| crystal | symmetry | case | theory | remark | result |
|---|---|---|---|---|---|
| SnSeTe | Pnma | Bi incorporated on the Sn sublattice (Bi_Sn), 1 in every 8 substituted | PBEsol | - | electronic DOS in a window of about ±0.4 eV centered on the Fermi energy 0.342 states/eV per atom |
| C40 TiSi2 | P6222 | - | LAK | - | electronic DOS in a window of about ±0.4 eV centered on the Fermi energy 0.375 states/eV per atom |
| intermetallic Ta₆Mo₅Co | Immm | - | PBEsol | - | electronic DOS in a window of about ±0.4 eV centered on the Fermi energy 0.631 states/eV per atom; Hill shear modulus 105.0 GPa; VRH-averaged elastic modulus E 275.6 GPa; Poisson's ratio (Voigt–Reuss–Hill average) 0.312; longitudinal sound velocity vl (polycrystalline) 5.221 km s⁻¹; polycrystalline transverse sound velocity 2.727 km s⁻¹ |
| hcp elemental ruthenium | P6₃/mmc | Cu on a lattice site (Cu_Ru), 6.25% Cu doping, +1.6% biaxial strain in the (0001) plane | vdW-DF-cx | - | electronic DOS in a window of about ±0.4 eV centered on the Fermi energy 0.942 states/eV per atom |
| copper nickel selenide (CuNi₅Se₈) | F4̄3m | Sn incorporated on the Ni sublattice (Sn_Ni) (4-fold site), 5% Sn doping | r2SCAN+rVV10 | - | electronic DOS in a window of about ±0.4 eV centered on the Fermi energy 0.616 states/eV per atom |
| Cr8Co | C2/m | - | BEEF-vdW | - | electronic DOS in a window of about ±0.4 eV centered on the Fermi energy 1.028 states/eV per atom; spin polarization near the Fermi level 9.56 %; max. atomic spin moment ms 1.368 μB |
| uranium platinum carbide (U₂PtC₂) | I4/mmm | Zr incorporated on the U sublattice (Zr_U), 1 in every 10 substituted | r2SCAN | - | electronic DOS in a window of about ±0.4 eV centered on the Fermi energy 0.931 states/eV per atom; spin polarization near the Fermi level 57.38 %; total spin magnetic moment of the cell 13.11 μB; max. atomic spin moment ms 1.518 μB |
| Y2IrNi3Ga4 | C222 | Pt substituting for Ni (4-fold site), 1 in 9 | r2SCAN | - | electronic DOS in a window of about ±0.4 eV centered on the Fermi energy 0.565 states/eV per atom |
| intermetallic V₇Al | R3̄m | Si incorporated on the Al sublattice (Si_Al), 1 in every 4 substituted | r2SCAN+D3(BJ) | - | electronic DOS in a window of about ±0.4 eV centered on the Fermi energy 1.242 states/eV per atom |
| intermetallic TaW₈ | I4/mmm | neutral Ta antisite on the W site (Ta_W) (next to 8 W), 27 atoms/cell | optPBE-vdW | doubtful | electronic DOS in a window of about ±0.4 eV centered on the Fermi energy 0.446 states/eV per atom |
| Ca₄LaY₃Te₇S | Cm | two solute atoms far from each other | HSE06 | - | electronic DOS in a window of about ±0.4 eV centered on the Fermi energy 0.365 states/eV per atom |
| intermetallic LaCu₂Zn₁₀ | P1̄ | - | r2SCAN+D3(BJ)-ATM | - | electronic DOS in a window of about ±0.4 eV centered on the Fermi energy 0.317 states/eV per atom |
| zirconium tantalum carbide (Zr₃Ta₅C₈) | C2/m | neutral Zr monovacancy (V_Zr) (site 2 of 2), 48 atoms/cell | HISS | - | electronic DOS in a window of about ±0.4 eV centered on the Fermi energy 0.197 states/eV per atom |
| intermetallic Pd₂CuSn | P4/mmm | neutral Pd monovacancy (V_Pd) (next to 4 Cu, 4 Pd and 4 Sn), 32 atoms/cell | HSEsol | - | electronic DOS in a window of about ±0.4 eV centered on the Fermi energy 0.376 states/eV per atom |
| alpha-elemental tin | Fd3̄m | Al on a lattice site (Al_Sn), 12.5% Al doping | OFR2 | - | electronic DOS in a window of about ±0.4 eV centered on the Fermi energy 0.395 states/eV per atom |
| intermetallic TaMo₄ | I4/mmm | - | LDA | - | electronic DOS in a window of about ±0.4 eV centered on the Fermi energy 0.511 states/eV per atom |
| hP12-WB2 | P63/mmc | F substituting for B (site 3 of 3), 1 in 32 | PBEsol | - | electronic DOS in a window of about ±0.4 eV centered on the Fermi energy 0.260 states/eV per atom |
| MgMnPd14 | P4/mmm | - | r2SCAN+rVV10 | - | electronic DOS in a window of about ±0.4 eV centered on the Fermi energy 1.040 states/eV per atom; spin polarization near the Fermi level -12.24 %; max. atomic spin moment ms 4.256 μB |
| Ir3InB | Pm-3m | neutral In vacancy, 40-atom cell | r2SCAN+rVV10 | - | electronic DOS in a window of about ±0.4 eV centered on the Fermi energy 0.405 states/eV per atom |
| Ti5Si3 | P63/mcm | Cu substituting for Si, 8.33% Cu | r2SCAN | - | electronic DOS in a window of about ±0.4 eV centered on the Fermi energy 0.677 states/eV per atom |
| intermetallic Pt₄NiCu₁₁ | Fmmm | neutral Cu monovacancy (V_Cu) (site 4 of 5), 32 atoms/cell | BEEF-vdW | - | electronic DOS in a window of about ±0.4 eV centered on the Fermi energy 0.654 states/eV per atom |
| Zr3Ti5Si8 | Pm | - | PBEsol | - | electronic DOS in a window of about ±0.4 eV centered on the Fermi energy 0.377 states/eV per atom |
| vanadium molybdenum silicide (V₂MoSi) | P4₂/mmc | - | SOGGA | doubtful: the average over energy may be far from the value at the Fermi level itself, and can even change the other way | electronic DOS in a window of about ±0.4 eV centered on the Fermi energy 0.808 states/eV per atom |
| barium arsenide (Ba₄As) | Pm3̄m | - | r2SCAN+rVV10 | - | electronic DOS in a window of about ±0.4 eV centered on the Fermi energy 1.039 states/eV per atom |
| barium ruthenium copper oxide (Ba₃RuCu₂O₉) | P3̄m1 | neutral Cu monovacancy (V_Cu), 30 atoms/cell | WC | - | electronic DOS in a window of about ±0.4 eV centered on the Fermi energy 0.593 states/eV per atom; max. atomic spin moment ms 0.762 μB |
| Ag5Al3 | P-4m2 | Si substituting for Al (next to 8 Ag and 4 Al), 1 in 12 | PBEsol | - | electronic DOS in a window of about ±0.4 eV centered on the Fermi energy 0.285 states/eV per atom |
| Ti2TaNbC2 | P3m1 | - | r2SCAN | - | electronic DOS in a window of about ±0.4 eV centered on the Fermi energy 0.665 states/eV per atom |
| intermetallic Ag₂CuAl₂ | R3m | Pd incorporated on the Cu sublattice (Pd_Cu), 1 in every 7 substituted | MS1 | - | electronic DOS in a window of about ±0.4 eV centered on the Fermi energy 0.302 states/eV per atom |
| TiO | P-62m | Pt substituting for Ti (6-fold site), 1 in 18 | optB88-vdW | - | electronic DOS in a window of about ±0.4 eV centered on the Fermi energy 0.259 states/eV per atom |
| ScPtGa | P-62m | W substituting for Sc, 11.1% W | PBEsol | - | electronic DOS in a window of about ±0.4 eV centered on the Fermi energy 0.535 states/eV per atom |
| calcium bismuth sulfide (Ca₈Bi₅S) | I4̄ | - | WC | - | electronic DOS in a window of about ±0.4 eV centered on the Fermi energy 0.411 states/eV per atom |
| intermetallic Sr₃Zn₁₁ | Immm | Ta incorporated on the Sr sublattice (Ta_Sr) (17-fold site), 16.7% Ta doping | HISS | - | electronic DOS in a window of about ±0.4 eV centered on the Fermi energy 0.302 states/eV per atom |